4-atom Pd cluster on the bare RuO2(110) surface, lowest form found, unreacted with the surface; RPBE (remark: the same calculation in r2SCAN+rVV10 missed its lab check; the slab's magnetism may be an artefact); energy gain per atom on clustering of isolated adatoms (positive if clustering is favorable) 0.51 eV; E_(N−1) + E_1 − E_N (adsorbed clusters and isolated adatom) 1.03 eV; binding energy per atom relative to free atoms (positive = bound) 2.13 eV; dissociation energy into adsorbed 2-atom and 2-atom clusters 1.17 eV
gas-phase dissociative electron attachment e⁻ + Hf(SiCl3)(NMe2)3 → Hf(SiCl3)(NMe2)2 + NMe2⁻; PBE0-D3(BJ)//ωB97X-D3(BJ) (remark: not checked against measurements); 0 K thermochemical limit for the reaction 3.94 eV
AlN, oxygen–titanium complex (O_N–Ti_Al), charge 0, spin 1, about Cs symmetry, nucleus: O with 3 Al at 1.86 to 1.89 Å and 1 Ti at 2.16 Å, part of the defect, 2.16 Å from the atom with the most spin; HSE06; ¹⁷O isotropic hyperfine coupling constant 0.76 MHz; ¹⁷O dipolar hyperfine coupling T (A∥ = a_iso + 2T) 1.71 MHz; oxygen-17 quadrupole coupling constant (QCC) 1.78 MHz; η 0.15; N↑ − N↓ in the atom's Voronoi cell 0.074 electrons; p contribution to the site's PAW-sphere spin magnetisation 0.012 electrons
NiN adspecies on the Al termination of Ni2Al3(10-11); RPBE//rev-vdW-DF2 (remark: the same calculation in rev-vdW-DF2 missed its lab check); formation energy relative to Ni(s), NH3(g) and H2(g) 0.61 eV
amorphous gallium zinc oxide with an atomic Ga:Zn ratio of 2:1, Ga atom (bonded to 4 O; 3.50 Å from the defect) at an O vacancy (charge 0; the missing O was bonded to 3 Ga; nearest metals Ga at 1.4 Å, Ga at 1.9 Å, Ga at 2.7 Å, Zn at 3.2 Å and Ga at 3.5 Å); r2SCAN (remark: such values missed their lab check; a learned potential made the glass); NQCC C_Q for Ga-71 9.6 MHz; quadrupole asymmetry parameter η 0.52
IrO2 (P42/mnm, #136), cobalt diffusion by exchange with a vacancy, on Ir's site, paired with a vacancy of Ir; PBEsol on r2SCAN geometries; magnetic moment of Co at the transition state 0.34 μ_B
amorphous Ga2O3, O atom (neighbours Ga at 1.78 Å (which has 4 O), Ga at 1.83 Å (5 O)), defect-free, quenched sample 7; r2SCAN ΔSCF (remark: not checked against measurements; a learned potential made the glass); ΔBE(O 1s) relative to the O mean in the defect-free film -0.39 eV
gas-phase oxygen transfer Rh(MeCp) + N2O → RhO(MeCp) + N2; ωB97X-D3(BJ); ΔS‡(298 K, 1 bar) from separated reactants on the triplet surface -149.6 J/(mol K); zero-point energy contribution to the activation enthalpy relative to the separated reactants on the triplet pathway -5.4 kJ/mol
S at the (20-21)[1-210] symmetric tilt grain boundary of hcp Ru, one solute atom per 0.72 nm²; PBEsol (remark: the same calculation in r2SCAN missed its lab check); solute segregation energy to the lowest-energy site from a substitutional site in bulk Ru (negative if bound) -1.59 eV
hexagonal La2O3 (P-3m1, #164), aluminum–germanium complex (Al_La–Ge_La), charge 0, spin 1/2, about C1 symmetry, nucleus: Al with 4 O at 1.77 to 1.86 Å, part of the defect, 3.21 Å from the atom with the most spin; HSE06 (remark: this charge is never the stable one; the isotropic part lacks core polarization); isotropic ²⁷Al HFCC 7.93 MHz; ²⁷Al anisotropic hyperfine constant b (A∥ = a + 2b) 1.50 MHz
amorphous InGaZnO4, O atom (neighbours Ga at 1.86 Å (which has 5 O), Ga at 1.89 Å (5 O), In at 2.16 Å (5 O)), defect-free, quenched sample 6, 1 eV broadening, energy scale calibrated to ZnO's measured peak; LAK with a full core hole on r2SCAN geometries (remark: such values missed their lab check; a learned potential made the glass); O K-edge absorption onset at a cross section of 0.25 Mb 531.98 eV; O K-edge XAS centroid (528–548 eV) 538.92 eV; O K-edge XANES peak energy (peak 1 of 3) 533.4 eV; O K-edge XAS peak position (peak 2 of 3) 539.0 eV; E_peak (O K-edge absorption, peak 3 of 3) 540.9 eV
polar orthorhombic HfO2 (Pca21, #29), silicon–vacancy complex (Si_Hf–V_O), charge +1, spin 1/2, on the O site with 4 Hf at a mean 2.18 Å, about C1 symmetry; HSE06 (remark: the electron may be partly the host's own); N↑ − N↓ summed over all Hf atoms 0.68 electrons; N↑ − N↓ summed over all O atoms 0.32 electrons; N↑ − N↓ summed over all Si atoms 0.00 electrons
O vacancy with one H inside, in amorphous SnZnO (cation ratio Sn:Zn = 2:1), mean over sites, Fermi level at the conduction band minimum, against ½O2 and ½H2; HSE06 (remark: a learned potential made the glass; not checked against measurements); charged-state formation energy (q = +1) 2.68 eV
V_Ga near the interface of pseudomorphic Al0.5Ga0.5N on GaN(0001), 3.6 Å into the GaN from interface 1, the Ga face, (0001), of GaN against Al0.5Ga0.5N, at a site bonded to 4 N; HISS (remark: one site in one model; a broken-symmetry spin state; the same calculation in HSE06 missed its lab check); effective correlation energy U for defect charge q = 0 0.55 eV
Co(Me-amd)2 adsorbed on Co/Si-terminated CoSi(100) precovered with 2.6 Me-amd per nm², 1.56 nm² cell, Me-amd: N,N'-dimethylacetamidinate; rev-vdW-DF2 (remark: this method missed its lab check on clean surfaces; the surface itself rearranges; the layer rearranges into a higher form than its reference, and a lower one may exist); ΔE_ads (negative for stable adsorption) -1.11 eV; coverage-induced change in adsorption energy from the clean surface (positive if weaker) 3.75 eV
cubic Sc2O3 (Ia-3, #206), magnesium–hydrogen complex (Mg_Sc–H_i), charge 0, C1 symmetry, local vibrational mode: the highest of 3, mainly a stretch of O-H; r2SCAN (remark: rough, as the stretch pulls hard on its neighbours); harm. freq. 2828 1/cm; harmonic LVM frequency ω after D-for-H substitution at the defect 2068 1/cm; ¹⁸O-labelled mode wavenumber in the harmonic approximation (label replacing one ¹⁶O at 1.01 Å from the H of the defect) 2818 1/cm
adsorbate-free Ta (110) facet, Ga atom (in C2H6Ga; bonded to 2 C, and to 4 Ta of the surface) of the adsorbed product of the step GaMe3 → GaMe2* + Me*, coverage 0.81 per nm²; RPBE ΔSCF on r2SCAN+rVV10 geometries (remark: not checked against measurements; the product may have lower forms); work-function-corrected Ga 2p3/2 core-level shift relative to Ga bonded to 3 C in gaseous GaMe3 (adsorbate-free surface Φ added) -2.19 eV
H abstraction from HCOOH* forming HCOO* and H* on Rh(211) functionalized with 1.7 acac per nm², 1.78 nm² cell, acac: acetylacetonate; harmonic transition-state theory on RPBE//rev-vdW-DF2 (remark: any barrier to entering the layer is left out); log10 of the reactive sticking coefficient at 300 °C, neglecting site blocking by the layer -3.3
α-quartz GeO2, beryllium atom occupying a germanium lattice site (Be_Ge); HSE06; shortest Be–O separation, defect charge -1 1.57 Å; off-center displacement of Be (charge state -1) 0.18 Å; shortest Be–O separation, defect charge -2 1.62 Å; off-center displacement of Be (charge state -2) 0.03 Å
[Ba(C2H4O7P2)(H2O)4]²⁻(aq), distorted capped trigonal prismatic, singlet, ligand bound by 3 phosphoryl O, protonated at alcohol O; ligand, in any protonation state: 1-hydroxyethane-1,1-diphosphonate; ωB97M-V/SMD//B3LYP-D4 with no outer waters; E_HOMO -8.934 eV; LUMO energy (may be a diffuse state) 0.403 eV; solvation energy from a continuum solvent model -1171.8 kJ/mol; dipole moment about the center of mass 38.21 D
O vacancy near the interface of Al2O3/SiO2 on the Si(001) substrate, 0.9 Å into the amorphous SiO2 from interface 4, the lower (001) face of Si against SiO2, at a site bonded to 2 Si; TASK (remark: one site in one model; a metastable level in HSE06; includes a wider rearrangement of the stack; not converged with the cell's size; the same calculation in HSE06 missed its lab check); +2/+1 CTL with respect to the VBM of Si 0.01 eV
the reaction Mo(CH2CHCH2)Cp(CO)2* + O* → Mo(cyclo[CCHCHCHCH])(CH2CHCH2)(CO)2* + OH* on Mo(321) precovered with 10.8 O per nm², 1.67 nm² cell; harmonic transition-state theory on r2SCAN+rVV10//rev-vdW-DF2 (remark: the same calculation in rev-vdW-DF2 missed its lab check on clean surfaces' barriers; an adsorbed state may be short-lived; it may split as it lands; may be too fast, as any rise to the separated fragments isn't counted); base-10 logarithm of the per-site forward rate constant in s⁻¹ at 200 °C and unit coverages -5.9; base-10 logarithm of the per-site forward rate constant in s⁻¹ at 300 °C and unit coverages -2.7; base-10 logarithm of the per-site forward rate constant in s⁻¹ at 400 °C and unit coverages -0.4
amorphous indium gallium oxide with an atomic In:Ga ratio of 1:2, O atom (bonded to 1 In and 2 Ga; 2.21 Å from the defect) at interstitial H (charge +1; as a hydroxyl; nearest metals Ga at 2.3 Å, Ga at 2.4 Å, In at 2.8 Å, Ga at 3.0 Å and Ga at 3.0 Å); r2SCAN (remark: such values missed their lab check; a learned potential made the glass); ¹⁷O NMR quadrupolar coupling parameter C_Q 4.76 MHz; quadrupole asymmetry parameter η 0.80
a shorted capacitor of polar (Pca21) Hf0.5Zr0.5O2 (001) between N-ended ZrN(111) electrodes, 8 cation planes thick, ordered alloy, rock-salt ZrN strained to fit the film, abrupt single-domain model, polarization counted from cubic fluorite; r2SCAN+rVV10 (remark: this method missed its lab check; the electrode is strained by up to 6.7%; an electrode reconstructed; includes any change in the interface's bonding); electron barrier change ΔΦ_n upon polarization switching (away from the electrode minus toward it) -0.49 eV; effective screening length λ -0.036 Å